DFT results

Task: estimate the PBEsol, with the gap widened to HSE06's result for Li2HgSiTe4 (I-42m).
Answer: electronic part of the relative permittivity after widening the bandgap to that of HSE06 7.5 and static dielectric constant with the band gap corrected to the HSE06 value 11.8

Q: What does PBEsol, with the gap widened to HSE06's give for half-Heusler ScAuSn (F-43m)?
A: The electronic part of the relative permittivity after widening the bandgap to that of HSE06 is 19.2 and the static dielectric constant with the band gap corrected to the HSE06 value is 20.8.

Task: estimate the PBEsol, with the gap widened to HSE06's result for β-InSe (P63/mmc).
Answer: electronic part of the relative permittivity after widening the bandgap to that of HSE06 7.0 and static dielectric constant with the band gap corrected to the HSE06 value 9.8

Task: estimate the PBEsol, with the gap widened to HSE06's result for AgMg2InTe4 (I-42m, no. 121) (carriers: holes).
Answer: electronic part of the relative permittivity after widening the bandgap to that of HSE06 6.8 and static dielectric constant with the band gap corrected to the HSE06 value 9.2

Task: estimate the PBEsol, with the gap widened to HSE06's result for spinel MgSc2Se4 (Fd-3m).
Answer: electronic part of the relative permittivity after widening the bandgap to that of HSE06 6.4 and static dielectric constant with the band gap corrected to the HSE06 value 16.4

Q: What does PBEsol, with the gap widened to HSE06's give for AgCd2AlTe4 (I-4) (carriers: electrons)?
A: The electronic part of the relative permittivity after widening the bandgap to that of HSE06 is 7.4 and the static dielectric constant with the band gap corrected to the HSE06 value is 10.2.

Q: What does PBEsol, with the gap widened to HSE06's give for InAl3N4 (Cm)?
A: The electronic part of the relative permittivity after widening the bandgap to that of HSE06 is 4.6 and the static dielectric constant with the band gap corrected to the HSE06 value is 8.8.

Task: estimate the PBEsol, with the gap widened to HSE06's result for RbNbO3 (rubidium niobate) (P4mm, no. 99).
Answer: electronic part of the relative permittivity after widening the bandgap to that of HSE06 3.7 and static dielectric constant with the band gap corrected to the HSE06 value 31.0

Q: What does PBEsol, with the gap widened to HSE06's give for BaBi2O6 (P-31m, no. 162)?
A: The electronic part of the relative permittivity after widening the bandgap to that of HSE06 is 3.8 and the static dielectric constant with the band gap corrected to the HSE06 value is 12.1.

Task: estimate the PBEsol, with the gap widened to HSE06's result for BaZnO2 (barium zinc oxide) (P3_121, no. 152).
Answer: electronic part of the relative permittivity after widening the bandgap to that of HSE06 3.7 and static dielectric constant with the band gap corrected to the HSE06 value 15.0

Task: estimate the PBEsol, with the gap widened to HSE06's result for Al4C2SeS (I-4, no. 82).
Answer: electronic part of the relative permittivity after widening the bandgap to that of HSE06 6.2 and static dielectric constant with the band gap corrected to the HSE06 value 10.4

Task: estimate the PBEsol, with the gap widened to HSE06's result for ZnBeTe2 (P-4m2, no. 115).
Answer: electronic part of the relative permittivity after widening the bandgap to that of HSE06 7.1 and static dielectric constant with the band gap corrected to the HSE06 value 9.2